DFT results

V₃Al₂C [P4₁32]
functional: DFT-r2SCAN
second-order elastic constant C11: 352 GPa
second-order elastic constant C12: 124 GPa
second-order elastic constant C44: 143 GPa

FeGaF₅ [C2/m]
functional: r2SCAN+U
second-order elastic constant C44: 30.4 GPa
second-order elastic constant C55: 86.2 GPa
second-order elastic constant C66: 28.6 GPa
second-order elastic constant C15: 5.5 GPa
second-order elastic constant C25: -19.6 GPa
second-order elastic constant C35: 0.3 GPa

V₈GaC₄ [C2/m]
functional: DFT-r2SCAN
second-order elastic constant C44: 48.0 GPa
second-order elastic constant C55: 107 GPa
second-order elastic constant C66: 70.8 GPa
second-order elastic constant C15: 14.3 GPa
second-order elastic constant C25: 22.2 GPa
second-order elastic constant C35: -20.3 GPa

Y₂IrB₁₀ [Pbam]
functional: DFT-r2SCAN
second-order elastic constant C44: 68.0 GPa
second-order elastic constant C55: 70.1 GPa
second-order elastic constant C66: 220 GPa

ZnPt2RhO6 [Cmmm]
functional: DFT-r2SCAN
second-order elastic constant C11: 347 GPa
second-order elastic constant C12: 164 GPa
second-order elastic constant C13: 133 GPa
second-order elastic constant C22: 365 GPa
second-order elastic constant C23: 160 GPa
second-order elastic constant C33: 342 GPa

BaPt₂Ge₂ [Cmcm]
functional: DFT-r2SCAN
second-order elastic constant C44: 36.5 GPa
second-order elastic constant C55: 5.5 GPa
second-order elastic constant C66: 52.3 GPa

Ta2NiSi2 [C2/m]
functional: DFT-r2SCAN
second-order elastic constant C11: 372 GPa
second-order elastic constant C12: 175 GPa
second-order elastic constant C13: 136 GPa
second-order elastic constant C22: 352 GPa
second-order elastic constant C23: 168 GPa
second-order elastic constant C33: 402 GPa

Cs₂Mo₃O₁₀ [C2/c]
functional: DFT-r2SCAN
second-order elastic constant C46: -1.9 GPa